Simulation summary

| Formula | Space group | Theory | Computed band gap in the presence of spin-orbit coupling [eV] |
|---|---|---|---|
| Zn8TeSe7 | No. 115 | HSE06 | 2.06 |
| Ge8Te7Se | R3m | HSE06 | 0.53 |